Simulation summary

According to r2SCAN+rVV10, the (0001) surface of NaInSb (P-3m1) has a surface energy of 0.28 J m⁻².